- NbCr2Pd9 (P4/mmm), neutral Pd vacancy (site 3 of 4), 48-atom cell, from the pure elements: PBEsol defect formation energy 2.10 eV
- AlGa5N6 (Pm), neutral vacant Ga site (Va(Ga)) (site 1 of 5), 24-atom simulation cell, with respect to the elemental phases: r2SCAN+D3(BJ) (remark: doubtful: it includes the strain energy of another functional's geometry) defect formation energy 7.38 eV
- As2Ga7PSb4 (Imm2), neutral vacant Sb site (Va(Sb)) (site 4 of 4), 28-atom simulation cell, with respect to the elemental phases: SevenNet-0 (machine-learned potential) defect formation energy 1.88 eV
- Ti4Al5 (I4/mmm), neutral Ti-on-Al antisite (next to 8 Al and 4 Ti), 27-atom cell, Al-rich: r2SCAN+rVV10 defect formation energy 1.85 eV
- BiMg14Nb (P-6m2), neutral vacant Mg site (Va(Mg)) (next to 12 Mg), 48-atom simulation cell, with respect to the elemental phases: PBEsol defect formation energy 0.58 eV
- Pt2Se3Te (P3m1), neutral Te-on-Pt antisite (site 4 of 4), 36-atom cell, from the pure elements: LDA (remark: doubtful: it includes the strain energy of another functional's geometry) defect formation energy 0.98 eV
- Ag3BiCa4 (R-3m), neutral vacant Ca site (Va(Ca)) (next to 7 Ag, 1 Bi and 6 Ca), 32-atom simulation cell, with respect to the elemental phases: r2SCAN (remark: doubtful: it includes the strain energy of another functional's geometry) defect formation energy 1.64 eV
- Pt2Cu3 (Pm), neutral Cu-on-Pt antisite (site 1 of 4), 30-atom cell, Cu-rich: HSE06 (remark: doubtful: it includes the strain energy of another functional's geometry) defect formation energy -0.35 eV
- MoSi4Ti3 (Cmc2_1), neutral vacant Mo site (Va(Mo)), 32-atom simulation cell, with respect to the elemental phases: r2SCAN defect formation energy 1.73 eV
- FeMnO6Sr2 (P4/mmm), neutral interstitial B atom (B(i)), 40-atom simulation cell, with respect to the elemental phases: r2SCAN defect formation energy -2.10 eV
- AlHfPt (P31m), neutral antisite Pt on the Al sublattice (Pt(Al)), 27-atom simulation cell, with respect to the elemental phases: HSE06 (remark: doubtful: it includes the strain energy of another functional's geometry) defect formation energy -0.17 eV
- AgAu2Ba8P (P2/m), neutral vacant Au site (Va(Au)), 24-atom simulation cell, with respect to the elemental phases: r2SCAN (remark: doubtful: it includes the strain energy of another functional's geometry) defect formation energy 1.74 eV
- GaNbZn2 (P4/mmm), neutral vacant Ga site (Va(Ga)), 32-atom simulation cell, with respect to the elemental phases: PBEsol (remark: doubtful) defect formation energy 2.11 eV
- AuLaO3 (P2_1/m), neutral interstitial Cu atom (Cu(i)), 30-atom simulation cell, with respect to the elemental phases: HSE06 defect formation energy 2.00 eV
- ordered W0.625Mo0.375 (R32), neutral vacant Mo site (Va(Mo)), W-rich case, periodic cell with 32 atoms: HSE06 (remark: doubtful: it includes the strain energy of another functional's geometry) defect formation energy 4.60 eV
- TaW5Mo6 (Immm), neutral W-on-Mo antisite (next to 2 Ta and 6 W), 24-atom cell, from the pure elements: r2SCAN defect formation energy 0.07 eV